First-principles data

Q: What does LC-ωPBE-D3(BJ)/SMD//B3LYP-D4 give for the Ge-H bond cleavage of cluster GeH(SiH3)2-H (SiGe model) by HF(aq) with H3O⁺(aq) (3 further explicit waters, etchant at 1 mol/L, its parts already together, direct path with no adduct) (remark: this method missed its lab check; the change with temperature is unreliable; ωB97M-V's barriers for Ge and SiGe are far above those from measured etch rates)?
A: The base-10 logarithm of the per-bond Eyring rate in s⁻¹ at 80 °C and a pre-associated etchant concentration of 1 mol L⁻¹ is -9.5.

Task: estimate the r2SCAN meta-GGA result for an In atom (bonded to 6 O; 3.91 Å from the defect) at an O vacancy holding two H (charge 0; as two H on metals; the missing O was bonded to 2 In and 1 Zn; nearest metals Zn at 2.0 Å, In at 2.1 Å, Zn at 2.9 Å, In at 3.1 Å and Zn at 3.4 Å) in amorphous In-Ga-Zn oxide (In:Ga:Zn = 2:1:2) (remark: such values missed their lab check, which had only other elements; a learned potential made the glass; includes a lasting rearrangement of the glass).
Answer: indium-115 quadrupolar coupling C_Q 334 MHz and EFG asymmetry parameter η 0.44

Task: estimate the r2SCAN+rVV10 result for a free-standing (001) film of 3 cation layers cut from polar orthorhombic (Pca21) Hf0.5Zr0.5O2 (polar axis c, Hf and Zr in alternate planes, with 1 × (OH⁻ added on the positive face and H⁺ added on the negative face) per 26 Å² cell) (remark: not checked against measurements; the bare film is only metastable).
Answer: reaction energy relative to the bare film per pair of charges added to the surfaces, with uptake of H2O (negative if favorable) -3.560 eV

Q: What does transition-state theory on r2SCAN on r2SCAN+rVV10 geometries give for one triplet O2 molecule in CaMgSi2O6 in non-crystalline form (remark: not checked against measurements; a learned potential made the glass; the search can miss sites where the gas takes an electron or reacts; uncertain by an order of magnitude or more; a real film may be far more permeable; in some cells a lower path may be missing, or what the saddle joins is unconfirmed, or one of the path's saddles is unconfirmed, so the barrier may be too low, or the top is approximate, as no saddle converged)?
A: The common logarithm of the infinite-dilution permeability in mol m⁻¹ s⁻¹ Pa⁻¹ at T = 25 °C (median of 5 supercells) is -46.5, the common logarithm of the infinite-dilution permeability in mol m⁻¹ s⁻¹ Pa⁻¹ at T = 200 °C (median of 5 supercells) is -35.0, the common logarithm of the infinite-dilution permeability in mol m⁻¹ s⁻¹ Pa⁻¹ at T = 400 °C (median of 5 supercells) is -29.0 and the common logarithm of the infinite-dilution permeability in mol m⁻¹ s⁻¹ Pa⁻¹ at T = 900 °C (median of 5 supercells) is -23.0.

Q: What does HSE06 on r2SCAN geometries give for an O atom (bonded to 2 In and 2 Zn; 3.90 Å from the defect) at an O vacancy (charge 0; the missing O was bonded to 3 In and 1 Zn; nearest metals In at 1.8 Å, In at 2.0 Å, Zn at 2.5 Å, In at 2.7 Å and In at 3.5 Å) in amorphous In-Zn oxide (In:Zn = 1:3) (remark: such values missed their lab check; a learned potential made the glass; it may ionize in a larger cell; the sign means little, as η is near 1)?
A: The oxygen-17 quadrupolar coupling C_Q is 2.78 MHz.

Q: What does rev-vdW-DF2//r2SCAN+rVV10 give for the ligand transfer O* + POCl3 → O-POCl2* + Cl*, which hands Cl to a top Mg atom (originally bonded to 5 O) on bare MgO(100) (1.41 nm² cell) (remark: not checked against measurements; a surface atom is also pulled from its site)?
A: The reactant adsorption energy before reaction (negative means binding) is -1.04 eV.

Task: estimate the PBEsol on HSE06 geometries result for C on O's site next to interstitial Cu in alpha-Al2O3 (space group R-3c) (charge +1, spin 1, about C1 symmetry, nucleus: Al with 5 O at 1.83 to 2.03 Å and 1 C at 2.11 Å, 2.11 Å from the atom with the most spin) (remark: the isotropic part lacks core polarization).
Answer: isotropic ²⁷Al HFCC 44.2 MHz and ²⁷Al anisotropic hyperfine constant b (A∥ = a + 2b) 5.18 MHz

Task: estimate the r2SCAN+rVV10 with HSE06 band edges + a polaron self-interaction correction result for a Sc dopant on a Zn site (ScZn) in MgZnSe2 (space group P-4m2) (an ordered alloy) (remark: this method missed its lab check on levels).
Answer: zero-phonon transition energy for hole capture by the q = 0 defect 2.40 eV, relaxation energy for hole capture in charge state 0 0.35 eV, average phonon energy for hole capture in charge state 0 28 meV, lower-bound estimate of the Huang–Rhys parameter S for hole trapping in charge state 0 12.5, classical barrier for nonradiative hole capture in charge state 0 2.95 eV and FWHM at 300 K of the luminescence from hole capture by a centre of charge 0 0.33 eV

Task: estimate the r2SCAN+rVV10 result for the etch step (*NH)(*O)SiF2 + HF(g) → (*NH)SiF3 + *OH (HF breaking the Si-O back bond, with a neighbouring group of the surface as the proton's relay; once the site has reacted with 1 HF) on amorphous Si2N2O with 1.7 NH2, 3.4 OH and 3.4 NH per nm² (at the Si that starts bonded to F at 1.58, F at 1.60, O at 1.62 and N at 1.68 Å, whose 1.62 Å bond breaks, 1.18 nm² cell) (remark: its edge-sharing tetrahedra may be unusually reactive; one patch of a glass that a learned potential made; one site of one small amorphous model; the surface is metastable, as it has a lower form).
Answer: Si–F distance of the newly created bond at the product geometry 1.58 Å, N–H distance of the newly created bond at the product geometry 1.01 Å and O–H distance of the newly created bond at the product geometry 1.00 Å

Q: What does PBEsol ΔSCF on r2SCAN+rVV10 geometries give for a Cl atom (bonded to 3 Zr of the surface) of the adsorbed product of the step SiCl3* → SiCl2* + Cl* (earlier: Si2Cl6 dissociates at its bond to SiCl3; SiCl3 = trichlorosilyl) on bare monoclinic-phase ZrO2 (-111) substrate (coverage 0.75 per nm²) (remark: not checked against measurements; the product may have lower forms)?
A: The ΔBE(Cl 2p3/2) vs. Cl bonded to Si in Si2Cl6(g) is -2.15 eV.

Task: estimate the HSE06 ΔSCF on r2SCAN geometries result for the O atom (of those within 4 Å) whose 1s level changes most at an O vacancy holding one H (charge -1; with two electrons trapped on metals) in a-In–Ga–Zn–O with cation ratio In:Ga:Zn = 2:1:3 (remark: not checked against measurements; a learned potential made the glass; most sites may ionize in a larger cell; some sites aren't minima in HSE06; some sites include a lasting rearrangement of the glass; most sites are probably less stable than at charge +1).
Answer: 1σ of the O 1s CLS (N = 25 sites) 0.44 eV

Q: What does binary-encounter-Bethe (BEB) theory on G0W0 levels//ωB97X-D3(BJ) give for gaseous SO2 (name: sulfur dioxide) (remark: not checked against measurements)?
A: The electron collisional ionisation rate coefficient in a Maxwellian plasma with kT_e = 2 eV is 3.7e-17 m³/s, the electron collisional ionisation rate coefficient in a Maxwellian plasma with kT_e = 3 eV is 4.7e-16 m³/s, the electron collisional ionisation rate coefficient in a Maxwellian plasma with kT_e = 5 eV is 4.3e-15 m³/s and the electron collisional ionisation rate coefficient in a Maxwellian plasma with kT_e = 10 eV is 2.9e-14 m³/s.